Calculated properties

crystal & space group & system & method & distance from In to P (the 4 nearest P) [Å] & stretching force constant between In and P (the 4 nearest P) [eV/Å²] \\
\hline
zinc-blende AlP & F-43m & In on Al's site, neutral & HSE & 2.51 & 6.7 \\